Calculated properties

Calculations on cubic Ti1 V1 W2 in Fm-3m, #225 with r2SCAN meta-GGA yield a compression modulus of 228 GPa.